DFT results

According to r2SCAN, an In atom (bonded to 5 O; 3.40 Å from the defect) at interstitial H (charge -1; as a hydroxyl; nearest metals In at 2.5 Å, In at 2.6 Å, In at 2.8 Å, In at 2.8 Å and In at 3.0 Å) in amorphous In2O3 (remark: not checked against measurements; a learned potential made the glass; it may ionize in a larger cell; metals trap two of the electrons, and in HSE06 such forms are almost never as stable as charge +1; includes a lasting rearrangement of the glass; without the cell's charged background, about 0.2 eV higher per unit of positive charge; with the core hole its sign may differ) has an initial-state In 1s binding energy relative to the average for indium in the defect-free film of -0.06 eV and a ΔEB(In 1s, initial state) with respect to the same site in the defect-free cell of 0.15 eV.
At the r2SCAN level, an In atom (bonded to 4 O; 3.06 Å from the defect) at an O vacancy (charge +2; the missing O was bonded to 2 In and 1 Ga; nearest metals Ga at 2.1 Å, In at 2.5 Å, In at 2.7 Å, In at 3.1 Å and In at 3.2 Å) in a-InGaO (In:Ga = 3:1) (remark: not checked against measurements; a learned potential made the glass; without the cell's charged background, about 0.2 eV higher per unit of positive charge; with the core hole its sign may differ) shows an initial-state In 1s binding energy relative to the average for indium in the defect-free film of 0.08 eV and a ΔEB(In 1s, initial state) with respect to the same site in the defect-free cell of -0.12 eV.